* an extra Al atom in amorphous ZrO2, charge +3, mean over cells' lowest sites: r²SCAN (remark: this method missed its lab check; a learned potential made the glass) distance from Al to its nearest atom 1.79 Å